Relaxed structures from a DFT study of the gas-phase ligand exchange Ni(CH2CHCH2)Cp + SiH2I2 → NiCpI + SiH2ICH2CHCH2

They can include metastable forms and fragments. Learned potentials proposed many of the starting structures.

The products' complex (8 C, 12 H, 2 I, 1 Ni and 1 Si atoms, singlet), relaxed in ωB97X-D3(BJ):
24
pbc="F F F"
Ni 0.137 -0.571 -0.627
C -1.828 -1.001 -0.352
H -1.916 -2.059 -0.097
H -2.316 -0.674 -1.274
C -1.451 -0.07 0.603
H -1.625 0.989 0.382
C -1.191 -0.37 2.054
H -1.075 -1.45 2.22
H -2.057 -0.023 2.646
C 0.389 -0.057 -2.723
H -0.201 -0.479 -3.535
C 0.022 1.054 -1.894
H -0.878 1.66 -2.013
C 1.088 1.33 -0.965
H 1.109 2.138 -0.235
C 2.009 0.286 -1.095
H 2.899 0.122 -0.488
C 1.571 -0.582 -2.185
H 2.089 -1.484 -2.508
I 1.036 -2.608 0.471
Si 0.307 0.499 2.761
H 1.566 0.273 2.033
H 0.458 0.176 4.199
I -0.141 2.899 2.622

An intermediate (8 C, 12 H, 2 I, 1 Ni and 1 Si atoms, singlet), relaxed in ωB97X-D3(BJ):
24
pbc="F F F"
Ni 0.13 -0.179 0.591
C 1.069 -0.067 -1.132
H 0.398 -0.424 -1.924
H 1.986 -0.673 -1.142
C 1.419 1.373 -1.289
H 2.192 1.757 -0.614
C 0.876 2.196 -2.194
H 1.191 3.24 -2.277
H 0.106 1.848 -2.894
C -1.775 -0.275 -0.12
H -2.013 -0.712 -1.089
C -1.762 -0.985 1.128
H -1.96 -2.047 1.261
C -1.354 -0.067 2.117
H -1.157 -0.297 3.163
C -1.227 1.24 1.509
H -0.902 2.144 2.023
C -1.52 1.117 0.146
H -1.451 1.905 -0.602
I -0.288 -3.504 -1.173
Si 0.953 -2.229 0.54
H 0.636 -2.935 1.8
H 2.35 -2.449 0.134
I 2.101 0.024 2.039
